Calculated properties

Crystal & System & Theory & Remark & Iridium 4f7/2 electron binding energy below the Fermi level after calibration against a single experimental peak [eV] & E$_B$(Ir 4f7/2) − E$_B$(substrate Ir 4f7/2) [eV] & Ir 4f7/2 initial-state shift vs. the substrate line [eV] & Final-state (screening) contribution to the Ir 4f7/2 binding energy shift from the substrate line [eV] \\
\hline
clean Ir(111) & surface Ir atom (bonded to 9 Ir, and to C of the adsorbate; 0.1 Å above the adsorbate-free surface's top heavy atom; one of 2 alike) beside the adsorbed product of the step CoCp(CO)2 → Co(C5H5)(CO)* + CO*, areal coverage of 0.98 per square nanometer & r2SCAN ΔSCF on r2SCAN+rVV10 geometries & its lab check passed, but had no case like this; the product may have lower forms & 60.42 & -0.39 & -0.45 & 0.06 \\